Calculated properties

compound & case & functional & remark & spacing between cation layers 7 and 8 (counted from the face with the higher vacuum level) [Å] \\
\hline
antipolar Pbca Hf$_{0.5}$Zr$_{0.5}$O$_2$ (011) slab in vacuum (8 cation layers) & indexed with a = 10.0 Å, b = 5.2 Å, c = 5.1 Å, alternating Hf/Zr layers, no adsorbates & r²SCAN+rVV10 & not checked against measurements & 1.633 \\